Relaxed structures from a DFT study of the etch step (*Ge)(*GeH)2Ge• + CH3F(g) → (*Ge)(*GeH)2GeF + CH3(g) (the dangling bond taking F from CH3F) on Ge(110), with one H on each top Ge atom

They can include metastable forms, forms that only their symmetry keeps from distorting, and reference structures, such as a clean host or a free molecule. Many lattices were held, and may come from another functional. Learned potentials proposed many of the starting structures, and made any amorphous part.

A slab (1 C, 1 F, 60 Ge and 26 H atoms, net moment 1 μB), relaxed in r2SCAN+rVV10 with the first 24 atoms held:
88
Lattice="11.9997 0 0 0 11.3135 0 0 0 27.5" pbc="T T F"
H 2 0.518 6
H 6 0.518 6
H 10 0.518 6
H 0 3.724 6
H 4 3.724 6
H 8 3.724 6
H 2 6.175 6
H 6 6.175 6
H 10 6.175 6
H 0 9.381 6
H 4 9.381 6
H 8 9.381 6
Ge 2 1.414 7.253
Ge 6 1.414 7.253
Ge 10 1.414 7.253
Ge 0 2.828 7.253
Ge 4 2.828 7.253
Ge 8 2.828 7.253
Ge 2 7.071 7.253
Ge 6 7.071 7.253
Ge 10 7.071 7.253
Ge 0 8.485 7.253
Ge 4 8.485 7.253
Ge 8 8.485 7.253
Ge 2.004 0.004 9.24
Ge 6 0.004 9.238
Ge 9.997 0.003 9.239
Ge -0.001 4.246 9.235
Ge 4 4.243 9.24
Ge 7.998 4.243 9.24
Ge 2 5.658 9.238
Ge 5.999 5.657 9.24
Ge 9.998 5.658 9.239
Ge 0 9.907 9.233
Ge 4.004 9.902 9.235
Ge 7.997 9.902 9.235
Ge 2.004 1.415 11.239
Ge 6 1.412 11.241
Ge 9.996 1.415 11.238
Ge 0 2.829 11.229
Ge 4.006 2.833 11.242
Ge 7.993 2.833 11.243
Ge 2 7.074 11.23
Ge 6.001 7.068 11.24
Ge 10.002 7.075 11.231
Ge 0.001 8.494 11.226
Ge 4.002 8.49 11.232
Ge 8 8.49 11.233
Ge 2.006 0 13.236
Ge 9.998 0.001 13.234
Ge 0.001 4.245 13.224
Ge 4.002 4.241 13.243
Ge 8.001 4.242 13.243
Ge 1.999 5.659 13.225
Ge 6.001 5.657 13.246
Ge 10.003 5.661 13.228
Ge 0.002 9.903 13.226
Ge 4.007 9.899 13.233
Ge 7.995 9.9 13.233
Ge 6.001 0.012 13.264
Ge 2.002 1.43 15.214
Ge 10.009 1.43 15.211
Ge 0.006 2.817 15.198
Ge 4.014 2.8 15.231
Ge 7.997 2.8 15.23
Ge 1.997 7.081 15.201
Ge 6 7.097 15.22
Ge 10 7.086 15.205
Ge 0.001 8.472 15.201
Ge 3.991 8.474 15.212
Ge 8.007 8.479 15.215
Ge 6.005 1.4 15.274
H 1.978 0.522 16.47
H 10.042 0.521 16.464
H 0.004 3.726 16.453
H 3.98 3.717 16.479
H 8.03 3.718 16.478
H 1.987 6.175 16.458
H 6.001 6.185 16.476
H 10.011 6.18 16.462
H 0.007 9.376 16.46
H 3.963 9.383 16.462
H 8.023 9.385 16.47
F 5.951 10.216 18.072
H 6.112 8.202 18.246
C 5.804 9.067 18.842
H 4.754 8.971 19.129
H 6.435 9.159 19.728

A slab (1 C, 1 F, 60 Ge and 26 H atoms, net moment 1 μB), relaxed in r2SCAN+rVV10 with the first 24 atoms held:
88
Lattice="11.9997 0 0 0 11.3135 0 0 0 27.5" pbc="T T F"
H 2 0.518 6
H 6 0.518 6
H 10 0.518 6
H 0 3.724 6
H 4 3.724 6
H 8 3.724 6
H 2 6.175 6
H 6 6.175 6
H 10 6.175 6
H 0 9.381 6
H 4 9.381 6
H 8 9.381 6
Ge 2 1.414 7.253
Ge 6 1.414 7.253
Ge 10 1.414 7.253
Ge 0 2.828 7.253
Ge 4 2.828 7.253
Ge 8 2.828 7.253
Ge 2 7.071 7.253
Ge 6 7.071 7.253
Ge 10 7.071 7.253
Ge 0 8.485 7.253
Ge 4 8.485 7.253
Ge 8 8.485 7.253
Ge 2 0 9.238
Ge 10 0.001 9.238
Ge -0.001 4.245 9.235
Ge 3.998 4.246 9.236
Ge 7.999 4.246 9.237
Ge 1.998 5.657 9.238
Ge 5.998 5.656 9.239
Ge 10 5.657 9.239
Ge -0.001 9.899 9.239
Ge 3.998 9.899 9.237
Ge 8.001 9.9 9.234
Ge 5.999 11.31 9.231
Ge 2 1.413 11.235
Ge 5.999 1.415 11.221
Ge 10.001 1.413 11.235
Ge 0 2.832 11.231
Ge 4 2.833 11.235
Ge 8 2.833 11.237
Ge 1.998 7.064 11.237
Ge 6 7.062 11.241
Ge 10 7.062 11.24
Ge -0.001 8.483 11.235
Ge 3.999 8.48 11.23
Ge 8.001 8.479 11.224
Ge -0.001 4.235 13.236
Ge 4.003 4.244 13.24
Ge 7.999 4.242 13.244
Ge 1.998 5.655 13.239
Ge 10.003 5.657 13.248
Ge 0.001 9.89 13.236
Ge 3.994 9.885 13.232
Ge 8.006 9.885 13.22
Ge 2 11.309 13.23
Ge 6 11.287 13.197
Ge 10 11.307 13.227
Ge 6.002 5.669 13.259
Ge 5.997 1.457 15.13
Ge 1.99 1.41 15.217
Ge 10.007 1.405 15.217
Ge 3.976 2.813 15.223
Ge 8.022 2.807 15.228
Ge 11.998 2.804 15.212
Ge 2.008 7.08 15.219
Ge 6.01 7.106 15.24
Ge 9.995 7.091 15.224
Ge 0.007 8.463 15.219
Ge 4 8.478 15.225
Ge 8.009 8.494 15.219
F 5.985 0.371 16.54
H 1.982 0.507 16.474
H 10.016 0.498 16.471
H 4.006 3.704 16.488
H 7.993 3.695 16.495
H 11.997 3.704 16.473
H 2.005 6.169 16.473
H 6.012 6.192 16.491
H 9.983 6.192 16.487
H 0.021 9.376 16.471
H 3.97 9.404 16.463
H 8.018 9.421 16.454
H 5.795 9.704 18.188
C 6.641 9.241 18.674
H 6.674 8.172 18.83
H 7.46 9.861 19.008

A slab (1 C, 1 F, 60 Ge and 26 H atoms, net moment 1 μB), relaxed in r2SCAN+rVV10 with the first 24 atoms held:
88
Lattice="11.9997 0 0 0 11.3135 0 0 0 27.5" pbc="T T F"
H 2 0.518 6
H 6 0.518 6
H 10 0.518 6
H 0 3.724 6
H 4 3.724 6
H 8 3.724 6
H 2 6.175 6
H 6 6.175 6
H 10 6.175 6
H 0 9.381 6
H 4 9.381 6
H 8 9.381 6
Ge 2 1.414 7.253
Ge 6 1.414 7.253
Ge 10 1.414 7.253
Ge 0 2.828 7.253
Ge 4 2.828 7.253
Ge 8 2.828 7.253
Ge 2 7.071 7.253
Ge 6 7.071 7.253
Ge 10 7.071 7.253
Ge 0 8.485 7.253
Ge 4 8.485 7.253
Ge 8 8.485 7.253
Ge 2.004 0.004 9.24
Ge 6.002 0 9.237
Ge 9.999 0.003 9.239
Ge 3.999 4.244 9.239
Ge 7.998 4.243 9.238
Ge 11.998 4.244 9.236
Ge 1.998 5.658 9.239
Ge 5.998 5.658 9.242
Ge 9.999 5.658 9.239
Ge 0.002 9.905 9.235
Ge 4.002 9.901 9.235
Ge 8.001 9.901 9.235
Ge 2.004 1.416 11.238
Ge 6.001 1.415 11.236
Ge 10 1.415 11.238
Ge 0.002 2.832 11.233
Ge 4.005 2.835 11.243
Ge 7.998 2.833 11.242
Ge 2.002 7.073 11.234
Ge 6.001 7.067 11.241
Ge 10.002 7.073 11.234
Ge 0.002 8.493 11.231
Ge 4.003 8.489 11.231
Ge 7.999 8.489 11.232
Ge 2.006 0 13.233
Ge 9.998 -0.001 13.234
Ge 0.003 4.243 13.232
Ge 7.999 4.249 13.237
Ge 4.007 4.25 13.239
Ge 2 5.663 13.235
Ge 10.007 5.663 13.235
Ge 0.003 9.902 13.232
Ge 4.007 9.899 13.23
Ge 7.997 9.898 13.231
Ge 6.002 0.01 13.256
Ge 6.004 5.672 13.259
Ge 2.006 1.429 15.211
Ge 10.001 1.429 15.211
Ge 0.004 2.812 15.206
Ge 4.01 2.807 15.223
Ge 7.996 2.807 15.223
Ge 2.004 7.088 15.213
Ge 6.005 7.1 15.247
Ge 10.006 7.089 15.213
Ge 0.006 8.476 15.211
Ge 4 8.48 15.215
Ge 8.01 8.479 15.215
Ge 6.003 1.414 15.25
H 3.965 9.412 16.45
H 8.045 9.413 16.449
H 1.993 0.523 16.468
H 10.014 0.523 16.468
H 0.003 3.716 16.464
H 3.986 3.721 16.473
H 8.022 3.723 16.472
H 2 6.182 16.47
H 6.003 6.179 16.487
H 10.01 6.183 16.47
H 0.006 9.383 16.468
H 6 10.444 17.686
F 6.012 8.494 18.247
C 6.026 9.843 18.598
H 5.148 10.049 19.213
H 6.942 10.044 19.158

A slab (1 C, 1 F, 60 Ge and 26 H atoms, net moment 1 μB), relaxed in r2SCAN+rVV10 with the first 24 atoms held:
88
Lattice="11.9997 0 0 0 11.3135 0 0 0 27.5" pbc="T T F"
H 2 0.518 6
H 6 0.518 6
H 10 0.518 6
H 0 3.724 6
H 4 3.724 6
H 8 3.724 6
H 2 6.175 6
H 6 6.175 6
H 10 6.175 6
H 0 9.381 6
H 4 9.381 6
H 8 9.381 6
Ge 2 1.414 7.253
Ge 6 1.414 7.253
Ge 10 1.414 7.253
Ge 0 2.828 7.253
Ge 4 2.828 7.253
Ge 8 2.828 7.253
Ge 2 7.071 7.253
Ge 6 7.071 7.253
Ge 10 7.071 7.253
Ge 0 8.485 7.253
Ge 4 8.485 7.253
Ge 8 8.485 7.253
Ge 2.003 0.003 9.239
Ge 6.001 -0.001 9.236
Ge 9.999 0.003 9.239
Ge -0.001 4.245 9.236
Ge 3.999 4.244 9.238
Ge 7.999 4.243 9.239
Ge 1.999 5.659 9.239
Ge 5.999 5.657 9.241
Ge 9.999 5.658 9.239
Ge 0.001 9.904 9.235
Ge 4.002 9.9 9.235
Ge 8 9.9 9.235
Ge 2.002 1.413 11.237
Ge 6.001 1.414 11.235
Ge 10.001 1.414 11.237
Ge 0.002 2.832 11.231
Ge 4.003 2.832 11.24
Ge 7.998 2.831 11.241
Ge 2 7.073 11.234
Ge 6 7.067 11.241
Ge 10.003 7.073 11.234
Ge 0.002 8.494 11.232
Ge 4.002 8.489 11.231
Ge 8 8.488 11.233
Ge 2.005 0.003 13.236
Ge 10.001 0.003 13.236
Ge 0.003 4.239 13.232
Ge 4.001 4.243 13.239
Ge 8.001 4.244 13.237
Ge 1.997 5.661 13.234
Ge 6.001 5.657 13.249
Ge 10.007 5.66 13.233
Ge 0.003 9.901 13.235
Ge 4.005 9.901 13.227
Ge 7.999 9.904 13.229
Ge 6.001 0.009 13.256
Ge 2.003 1.426 15.218
Ge 6.001 1.414 15.25
Ge 10.001 1.431 15.213
Ge 0.004 2.812 15.21
Ge 4.007 2.804 15.226
Ge 7.994 2.805 15.223
Ge 2.002 7.086 15.214
Ge 5.999 7.099 15.222
Ge 10.008 7.086 15.213
Ge 0.005 8.476 15.216
Ge 3.994 8.482 15.209
Ge 8.009 8.475 15.206
H 1.994 0.518 16.472
H 10.01 0.522 16.468
H 0.002 3.721 16.464
H 3.989 3.725 16.471
H 8.017 3.724 16.471
H 2.004 6.182 16.471
H 6.001 6.2 16.484
H 10.004 6.182 16.471
H 0.004 9.381 16.473
H 3.971 9.402 16.452
H 8.024 9.39 16.457
H 6.139 10.618 17.699
H 5.836 9.012 18.432
C 5.782 10.093 18.589
F 4.457 10.447 18.813
H 6.373 10.379 19.462

A slab (1 C, 1 F, 60 Ge and 26 H atoms, net moment 1 μB), relaxed in r2SCAN+rVV10 with the first 24 atoms held:
88
Lattice="11.9997 0 0 0 11.3135 0 0 0 27.5" pbc="T T F"
H 2 0.518 6
H 6 0.518 6
H 10 0.518 6
H 0 3.724 6
H 4 3.724 6
H 8 3.724 6
H 2 6.175 6
H 6 6.175 6
H 10 6.175 6
H 0 9.381 6
H 4 9.381 6
H 8 9.381 6
Ge 2 1.414 7.253
Ge 6 1.414 7.253
Ge 10 1.414 7.253
Ge 0 2.828 7.253
Ge 4 2.828 7.253
Ge 8 2.828 7.253
Ge 2 7.071 7.253
Ge 6 7.071 7.253
Ge 10 7.071 7.253
Ge 0 8.485 7.253
Ge 4 8.485 7.253
Ge 8 8.485 7.253
Ge 2.001 0.002 9.238
Ge 6 -0.001 9.236
Ge 10 0.001 9.239
Ge 0.001 4.245 9.235
Ge 4 4.244 9.239
Ge 7.999 4.245 9.236
Ge 2 5.658 9.239
Ge 5.999 5.657 9.24
Ge 10.001 5.657 9.238
Ge 0.001 9.902 9.236
Ge 4 9.901 9.235
Ge 8 9.9 9.235
Ge 2 1.412 11.236
Ge 6 1.416 11.233
Ge 10.002 1.413 11.236
Ge 0.001 2.833 11.232
Ge 4 2.831 11.241
Ge 8 2.83 11.236
Ge 2.002 7.067 11.237
Ge 5.998 7.065 11.239
Ge 10 7.069 11.234
Ge 0.001 8.487 11.233
Ge 4 8.487 11.232
Ge 7.999 8.484 11.23
Ge 2.001 0.002 13.234
Ge 0.001 4.243 13.233
Ge 8 4.242 13.233
Ge 5.995 5.649 13.242
Ge 2.002 5.657 13.241
Ge 10.005 5.661 13.237
Ge 0.002 9.898 13.232
Ge 4.001 9.897 13.23
Ge 7.999 9.896 13.227
Ge 6.001 11.312 13.244
Ge 10 11.312 13.233
Ge 4 4.228 13.25
Ge 1.994 1.415 15.222
Ge 6.004 1.386 15.246
Ge 10.003 1.43 15.21
Ge 0.004 2.814 15.207
Ge 4.009 2.776 15.238
Ge 7.988 2.795 15.216
Ge 2.004 7.088 15.219
Ge 6.001 7.086 15.214
Ge 10.005 7.088 15.217
Ge 0.005 8.476 15.215
Ge 4.003 8.478 15.214
Ge 8.002 8.472 15.207
H 1.955 0.495 16.462
H 10.014 0.522 16.466
H 4.003 3.7 16.483
H 8.001 3.711 16.468
H 11.998 3.72 16.464
H 2.001 6.183 16.477
H 6.003 6.185 16.475
H 10.003 6.181 16.473
H 0.003 9.383 16.472
H 4.012 9.394 16.464
H 7.993 9.386 16.46
F 4.003 1.01 18.167
H 5.481 2.344 18.536
H 5.935 0.613 18.628
C 5.163 1.35 18.859
H 4.941 1.349 19.928

A slab (1 C, 1 F, 60 Ge and 26 H atoms, net moment 1 μB), relaxed in r2SCAN+rVV10 with the first 24 atoms held:
88
Lattice="11.9997 0 0 0 11.3135 0 0 0 27.5" pbc="T T F"
H 2 0.518 6
H 6 0.518 6
H 10 0.518 6
H 0 3.724 6
H 4 3.724 6
H 8 3.724 6
H 2 6.175 6
H 6 6.175 6
H 10 6.175 6
H 0 9.381 6
H 4 9.381 6
H 8 9.381 6
Ge 2 1.414 7.253
Ge 6 1.414 7.253
Ge 10 1.414 7.253
Ge 0 2.828 7.253
Ge 4 2.828 7.253
Ge 8 2.828 7.253
Ge 2 7.071 7.253
Ge 6 7.071 7.253
Ge 10 7.071 7.253
Ge 0 8.485 7.253
Ge 4 8.485 7.253
Ge 8 8.485 7.253
Ge 2.001 0.003 9.239
Ge 6.001 0 9.237
Ge 10 0.003 9.239
Ge 3.999 4.246 9.236
Ge 7.999 4.246 9.236
Ge 11.998 4.245 9.236
Ge 1.998 5.659 9.239
Ge 5.999 5.658 9.24
Ge 9.999 5.659 9.239
Ge 0.001 9.903 9.236
Ge 4 9.902 9.234
Ge 8.001 9.902 9.234
Ge 2 1.414 11.236
Ge 6.001 1.417 11.234
Ge 10.002 1.415 11.236
Ge 0.001 2.833 11.232
Ge 4.001 2.832 11.234
Ge 8 2.832 11.234
Ge 2 7.073 11.235
Ge 5.999 7.073 11.236
Ge 9.999 7.073 11.234
Ge 0 8.493 11.235
Ge 4 8.492 11.231
Ge 8 8.491 11.23
Ge 2.003 0.004 13.236
Ge 9.999 0.005 13.236
Ge 0.001 4.24 13.235
Ge 4.002 4.243 13.233
Ge 8 4.243 13.232
Ge 1.997 5.66 13.234
Ge 6.001 5.658 13.238
Ge 10.004 5.66 13.234
Ge 0.001 9.903 13.236
Ge 4.006 9.905 13.227
Ge 7.997 9.906 13.225
Ge 6.001 0.016 13.256
Ge 2.006 1.432 15.215
Ge 9.996 1.433 15.215
Ge 0.002 2.813 15.214
Ge 4.016 2.806 15.222
Ge 7.985 2.807 15.221
Ge 2.002 7.086 15.212
Ge 6.002 7.095 15.214
Ge 10.002 7.087 15.212
Ge 0.003 8.474 15.214
Ge 3.997 8.48 15.207
Ge 8.007 8.481 15.203
Ge 6.001 1.4 15.265
H 1.996 0.522 16.469
H 10.005 0.523 16.469
H 0.001 3.722 16.469
H 3.991 3.73 16.466
H 8.01 3.73 16.466
H 2.003 6.181 16.471
H 6.003 6.193 16.476
H 9.999 6.184 16.472
H 0.002 9.376 16.474
H 3.987 9.395 16.457
H 8.016 9.399 16.451
F 5.904 10.72 18.012
H 5.971 8.697 18.09
C 6.053 9.557 18.76
H 7.036 9.572 19.236
H 5.263 9.524 19.515
